DFT results

Mg₂AgInS₄ [I-42m, no. 121], Bi_S defect, 12.5% Bi substitution by r2SCAN+D4 → net spin magnetization integrated over the cell 1 μB, maximum local spin moment 0.311 μB
palladium selenite, neutral Va_Se defect in a sheet, 40-site supercell by r2SCAN+rVV10 → net spin magnetization integrated over the cell 2 μB, maximum local spin moment 0.490 μB
monocalcium aluminate [P2₁/m, no. 11], Ti_Al defect (site 2 of 2), 1/16 substitution by PBEsol → net spin magnetization integrated over the cell 1 μB, maximum local spin moment 0.623 μB
zinc tetracyanoborate, neutral Va_C defect (site 1 of 2) in a sheet, 19-site supercell by PBEsol+U → net spin magnetization integrated over the cell 2 μB, maximum local spin moment 1.229 μB
ZrNbMn₄ [F-43m, no. 216], Pb_Nb defect, 1/4 substitution by r2SCAN (remark: doubtful) → net spin magnetization integrated over the cell 44.93 μB
Na₅CuO₂Te [P4/mmm, no. 123], neutral Va_Na defect (14-fold site), 36-site supercell by PBEsol (remark: doubtful) → net spin magnetization integrated over the cell 0.403 μB, maximum local spin moment 0.081 μB
Ga₄P₃Sb [P3m1, no. 156], neutral Va_P defect (site 1 of 3), 32-site supercell by PBEsol (remark: doubtful: the moment doesn't fit the electron count, so bands are partly filled on this k-mesh) → net spin magnetization integrated over the cell 0.556 μB, maximum local spin moment 0.076 μB
Nb₂CrFe₃ [R-3m, no. 166], neutral Va_Cr defect, 24-site supercell by r2SCAN (remark: doubtful: two programs disagree under PBEsol) → net spin magnetization integrated over the cell 19.01 μB